Calculated properties

crystal; case; theory; remark; result
hydroxylated m-HfO₂(1̄11) with 2.3 terminal and 2.3 bridging OH groups per nm²; "band of the bend of NH bonded to C and Hf (mixed with the symmetric Hf-O stretch of OH bonded to two Hf; skeletal bend at OH bonded to two Hf; the lower in wavenumber of 2 such; one mode per cell) at the reacting site after the step OH* + aniline → NHPh* + H2O, computational cell 1.3 nm² in area"; r2SCAN+rVV10; "not checked against measurements; the product may have lower forms; less sure, as it couples to atoms that were held"; absolute IR intensity A per cell (E-field perpendicular to the surface) 37 km/mol
α-Al₂O₃(0001) (hydroxylated, bridging OH: 15.3 nm⁻²); "band of the antisymmetric C-H stretch of CH3 bonded to Si (the lower in wavenumber of 2 such; 2 modes per cell) at the reacting site after the step O-H* + O-SiMe2(NMe2)* → (O)2SiMe2* + HNMe2 (earlier: SiMe2(NMe2)2 binds at O-H and loses NMe2 as HNMe2), computational cell 1.4 nm² in area"; rev-vdW-DF2; "not checked against measurements; the product may have lower forms"; absolute IR intensity A per cell (E-field perpendicular to the surface) 11 km/mol
β-Si₃N₄(0001) with NH₂ and NH coverages of 6.0 and 6.0 nm⁻²; band of the symmetric N-H stretch of NH2 bonded to Hf (one mode per cell) at the reacting site before the step N-Hf(NH2)(NEtMe)2* + NH3 → N-Hf(NH2)2(NEtMe)* + HNEtMe (earlier: Hf(NEtMe)4 binds at N-H and loses NEtMe as HNEtMe, then NH3 replaces the grafted group's NEtMe with NH2, releasing HNEtMe), computational cell 1.5 nm² in area; PBEsol; not checked against measurements; absolute IR intensity A per cell (E-field perpendicular to the surface) 1.7 km/mol
(101) surface of α-cristobalite SiO₂ with 4.9 Q³ silanols/nm²; "band of the O-H stretch of hydrogen-bonded OH bonded to Si (the highest in wavenumber of 3 such; one mode per cell) at the reacting site after the step O-H* + Si(nPr)(OMe)3 → O-Si(OMe)3* + C3H8, computational cell 1.6 nm² in area"; PBEsol; "not checked against measurements; the product may have lower forms; rough, from few k-points"; in-plane infrared intensity Ix + Iy per cell 710 km/mol